According to DFT-HSE06, ordered PbS₀.₇₅Te₀.₂₅ [#160] has a computed smallest direct gap of 2.036 eV.

At the DFT-r2SCAN level, NaTlZnS₂ [#12] (remark: without LO-TO splitting) shows a highest zone-center phonon of 279 cm⁻¹.

According to DFT-HSE06, Ga₃AlBAs₅ [#44] has a computed smallest direct gap of 1.301 eV.

According to DFT-r2SCAN, CsNaPdH2 [I4mm] (+0.75% biaxial strain in the (001) plane) has a computed band gap of 0.63 eV.

According to WC, Cd2Mg2S3Se [Pmm2] has a volume of 24.5 Å³ per atom.

At the DFT-HSE06 level, KSbO₂ [#15] shows a highest zone-centre vibration of the computed cell of 631.5 cm⁻¹.

At the DFT-PBEsol level, LaBiO₄ [#15] shows a bulk modulus of 119 GPa.

According to DFT-r2SCAN, Ta₃Mo [#65] has a volume of 17.3 Å³ per atom.

At the DFT-r2SCAN level, ordered Mg₀.₅Zn₀.₅Se [#160] (external pressure of 3 GPa) shows a mean lattice thermal conductivity at 300 K of 14.06 W/(m K), a lattice thermal conductivity across the c axis at 300 K of 14.60 W/(m K), a lattice thermal conductivity along the c axis at 300 K of 12.96 W/(m K) and a mean lattice thermal conductivity at 300 K with a single isotope of each element of 14.84 W/(m K).

According to HISS+SOC, SnPb₃CGe₃ [#156] has a computed band gap of 0.00 eV.

At the AM05 level, ZnSc3Ru2 [P4/mmm] shows a density of states within about 0.2 eV of the Fermi level of 0.632 states/eV per atom.

At the OFR2 level, Mg6CuAl [Amm2] (remark: doubtful) shows a density of states within about 0.2 eV of the Fermi level of 0.298 states/eV per atom.

At the DFT-r2SCAN level, Be5STe4 [Imm2] shows a density of 4.681 g/cm³, a mean distance to the nearest neighbour of 2.315 Å, a lattice constant a of 3.900 Å, a lattice constant b of 19.50 Å, a lattice constant c of 5.481 Å and a mean distance from the Be site to its 4 nearest neighbours of 2.388 Å.

At the r²SCAN+SOC level, WRuAg₂ [#38] shows a density of states within about 0.2 eV of the Fermi level of 0.623 states/eV per atom.

At the DFT-PBEsol level, ordered BeCdZn₀.₅Hg₀.₅S₃ [#8] (+1.5% shear, axes [100] and [010]) shows a lowest optical phonon at the zone centre (negative if imaginary) of 27.25 cm⁻¹.

At the DFT-r2SCAN level, Zn₃AsI₃ [#6] shows an electron effective mass of 0.17 electron masses.

At the DFT-PBEsol level, InAl₄N₃As₂ [#160] shows a lowest optical phonon at the zone centre (negative if imaginary) of 42.03 cm⁻¹.

At the DFT (LDA) level, NiP₂ [#58] shows a formation energy of -0.52 eV per atom. Experiment gives NiP2 (C2/c) a formation enthalpy of -30.9 kcal/mol (298 K).

According to DFT (LDA), ordered Sc₀.₂₅Ga₀.₅Al₀.₂₅N [#115] (-3% biaxial (110) strain at constant perpendicular cell length) has a computed smallest direct gap of 2.802 eV.

According to OFR2, CsCl-type AuZn has a density of states within about 0.2 eV of the Fermi level of 0.232 states/eV per atom and a mean Fermi velocity of 15.28 10⁵ m/s.

At the rVV10 level, HfMo₃S₆Te₂ [#156] shows a volume of 21.3 Å³ per atom.

At the GFN1-xTB (tight binding) level, Rh₇Pt [#225] (remark: without LO-TO splitting) shows a highest zone-center phonon of 192 cm⁻¹.

At the DFT-PBEsol level, Sr2ZnS2F2 [P-4m2] shows a computed smallest direct gap of 2.583 eV.

According to BEEF-vdW, MgCd₂PbSSe₃ [#6] has an electron effective mass of 0.20 electron masses.

According to PET-OMAD-S (machine-learned potential), Nb2BAs [P63/mmc] has a lowest optical phonon at the zone centre (negative if imaginary) of 116.2 cm⁻¹.

According to DFT-PBEsol, ordered Ba₀.₅Sr₀.₅PdAl₂ [#38] has a formation energy of -0.60 eV per atom.

According to DFT-PBEsol, Nb₄Pt [#69] has an elastic Debye temperature of 301.1 K.

At the rev-vdW-DF2 level, ordered Ba₀.₇₅Sr₀.₂₅CuSb [#12] (remark: doubtful: it includes the strain energy of another functional's geometry) shows a formation energy of -0.69 eV per atom.

At the DFT-PBEsol level, ZrNbVN₃ [#164] shows a phonon-limited resistivity at 300 K of 32.9 μΩ cm.

At the DFT-r2SCAN level, La₂PdCu [#38] shows a lattice constant a of 4.629 Å, a lattice constant b of 3.984 Å, a lattice constant c of 11.06 Å, a density of 7.287 g/cm³ and a mean distance to the nearest neighbour of 2.951 Å.

According to DFT-PBEsol, Fe₂Al₃ [#164] (remark: not the ground state) has an elastic constant C13 of 39.65 GPa, an elastic constant C33 of 290.9 GPa, an elastic constant C44 of 66.58 GPa, a largest spin moment on one atom of 1.727 μB, a Poisson's ratio (Hill average) of 0.286 and a longitudinal speed of sound in a polycrystal of 6.638 km/s.

According to DFT-PBEsol, ordered Cd₀.₂₅Hg₀.₇₅BiAs [#156] has a computed band gap of 0.00 eV.